DFT results

Q: What does r²SCAN give for CdRu2Sc3 (No. 123)?
A: The Bader volume averaged over Sc sites is 11.0 Å3, the Bader volume averaged over Ru sites is 24.5 Å3 and the Bader volume averaged over Cd sites is 27.3 Å3.

Task: estimate the r2SCAN+U result for CoAg2TlF8 (No. 10).
Answer: Bader volume averaged over Tl sites 16.2 Å3, Bader volume averaged over Ag sites 18.7 Å3, Bader volume averaged over Co sites 7.6 Å3 and Bader volume averaged over F sites 14.8 Å3